Simulation summary

Within hybrid DFT (HSE06), Li_Si in zinc-blende SiC (charge state 0, 3 unpaired spins) (remark: from a small supercell, whose images affect the defect strongly) is found to have a dNN(Li–C) of 2.07 Å, a bond-stretching force constant k between Li and its nearest C neighbor of 3.4 eV/Å², a distance from Li to each of its 2nd to 4th closest C neighbours of 2.08 Å and a bond-stretching force constant between lithium and each of its 2nd to 4th closest carbon atoms of 2.9 eV/Å².